the reaction Co(CO)2(NO)* → Co(CO)2* + NO* on Si-terminated CoSi2(111); harmonic transition-state theory on rev-vdW-DF2 (remark: this method missed its lab check on barriers; only an estimate, as no saddle converged; a reactant or product has no intact minimum); log10(k_rev/s⁻¹) at 300 °C, per site at unit coverages 4.0
bond scission of adsorbed Ir(CH2CHCH2)(CO)3 that gives Ir(CH2CCH2)(CO)3* and H* on iridium (111); harmonic transition-state theory on RPBE//rev-vdW-DF2 (remark: the barrier may be far too high, as the path may not begin at the reactant's lowest pose; it probably has a faster way to split); log10(k_rev/s⁻¹) at 300 °C, per site at unit coverages 6.1; log10 of the fraction of gas-phase collisions with the surface that lead to reaction at 300 °C 0.0
cyclo[CH(SiCl3)CHCHCHCH]* → Cp* + SiCl3* (* = adsorbed) on Si-terminated tetragonal MoSi2(112); harmonic transition-state theory on RPBE//rev-vdW-DF2 (remark: the surface itself rearranges; the saddle is mainly another motion than the bond's breaking); log10(k_rev/s⁻¹) at 300 °C, per site at unit coverages -2.4
reaction Al(EtCp)(CH3)2* → Al(CH3)2* + (EtCp)* on Al/Ni-terminated NiAl(110); harmonic transition-state theory on RPBE//rev-vdW-DF2 (remark: no saddle was found on the path); log10(k_rev/s⁻¹) at 300 °C, per site at unit coverages 5.8; log10 of the fraction of gas-phase collisions with the surface that lead to reaction at 300 °C -13.9